Compound; Symmetry; Method; abs(Ev↑ − Ev↓) [eV]; Larger of the average electron and hole effective masses in r2SCAN [m₀]
LiHfON; No. 59; a calculation of effective masses (r2SCAN on HSE06's structure, without spin-orbit coupling); 0.00; 0.41